Ru2MgCaO6 (space group #149); N12 (remark: not the ground state); energy of mixing ΔE_mix (reference states: CaRuO3 and MgRuO3, both in space group P6322) 16.06 meV/atom; Poisson's ratio ν_H in the Hill approximation 0.311; longitudinal wave velocity of the polycrystalline aggregate 6.227 km s⁻¹; polycrystalline transverse sound velocity 3.260 km s⁻¹; Debye temperature (elastic) 475.6 K